First-principles data

According to r²SCAN ΔSCF on r²SCAN+rVV10 geometries, an I atom (bonded to Si) of intact adsorbed SiH2I2 on Mo(110), with half a layer of O in threefold hollows (2×1) (coverage 0.89 per nm²) (remark: not checked against measurements; at best metastable, as a reacted form is lower) has a core-level I 3d5/2 binding-energy shift (relative to I bonded to Si in gaseous SiH2I2, after adding the adsorbate-free surface's work function) of -1.02 eV, an initial-state part of the I 3d5/2 shift (relative to I bonded to Si in gaseous SiH2I2, after adding the adsorbate-free surface's work function) of 1.22 eV and a final-state (screening) part of the I 3d5/2 shift (relative to I bonded to Si in gaseous SiH2I2, after adding the adsorbate-free surface's work function) of -2.24 eV.
At the r²SCAN+rVV10 level, wurtzite AlN with Ca on 8.33% of the cation sites and Zr on 8.33% of the cation sites ((0001) film at -2% biaxial strain, one quasi-random Al40Ca4Zr4N48 cell) shows an effective coordination number of N of 3.7 and a mean bond length of N of 1.901 Å.
According to r²SCAN-D4//ωB97X-D3(BJ), the gas-phase ion-pair formation e⁻ + In(vinyl) → In⁺ + C2H3⁻ + e⁻ (remark: not checked against measurements) has a thermochemical threshold energy at 0 K of 7.83 eV.
According to DD-r²SCAN, interstitial W in diamond cubic Si [Fd-3m] (net spin 1 μB at charge +1 and 0 μB at charge 0) (remark: such values missed their lab check) has a vertical emission energy if radiative (electron capture at charge +1) of 0.73 eV, a vertical photoionization energy (electron release from charge 0) of 0.90 eV, a vertical emission energy if radiative (hole capture at charge 0) of 0.25 eV and a vertical photoionization energy (hole release from charge +1) of 0.42 eV.
At the ωB97M-V//ωB97X-D3(BJ) level, the gas-phase dissociative electron attachment e⁻ + TaMe2 → TaMe⁻ + CH3 (remark: not checked against measurements) shows a thermochemical threshold energy at 0 K of 2.56 eV.
According to rev-vdW-DF2//r²SCAN+rVV10, the reaction Hf(CH3)2* + F* + CH4(g) → Hf(CH3)3* + HF(g) at a top Hf atom (originally bonded to 6 F) on HfF4(100) (1.52 nm² cell) (remark: not checked against measurements) has a reaction energy of the ligand's uptake of 3.07 eV.
At the ωB97M-V//ωB97X-D3(BJ) level, the gas-phase ion-pair formation e⁻ + Mo(CO)3(CNMe) → Mo(CO)3⁺ + CNMe⁻ (as loosely held pieces) + e⁻ (CNMe: methyl isocyanide) (remark: not checked against measurements; far from the other functionals) shows a thermochemical threshold energy at 0 K of 9.61 eV.
At the r2SCAN level, a pair made of P incorporated on the N sublattice and a N monovacancy in wurtzite gallium(III) nitride (ground-state structure at each charge state q) (remark: not checked against measurements) shows a lowest principal value of the elastic dipole (positive if it expands the crystal) (charge 0) of 9.7 eV, a middle principal value of the elastic dipole (positive if it expands the crystal) (charge 0) of 11.0 eV and a highest principal value of the elastic dipole (positive if it expands the crystal) (charge 0) of 22.8 eV.